1. gallium phosphide (GaP), substitutional Si impurity at the P site, charge 0, spin 1/2, about Cs symmetry, nucleus: P with 4 Ga at 2.36 to 2.37 Å, 3.88 Å from the atom with the most spin, mean of 2 alike: PBEsol on HSE06 geometries (remark: probably depends on the cell's size; sensitive to the k-mesh; the isotropic part lacks core polarization; in a test radical the isotropic part was over 25% off the all-electron value) isotropic component of the phosphorus-31 hyperfine tensor 14.3 MHz, ³¹P anisotropic hyperfine coupling constant b (A∥ = a + 2b) 15.3 MHz
2. indium phosphide (InP), substitutional Ge impurity at the P site, charge 0, spin 1/2, about C1 symmetry, nucleus: P with 4 In at 2.55 to 2.57 Å, 4.25 Å from the atom with the most spin: DD-PBE0 on HSE06 geometries (remark: sensitive to the k-mesh; the isotropic part lacks core polarization) isotropic component of the phosphorus-31 hyperfine tensor 12.1 MHz, ³¹P anisotropic hyperfine coupling constant b (A∥ = a + 2b) 17.0 MHz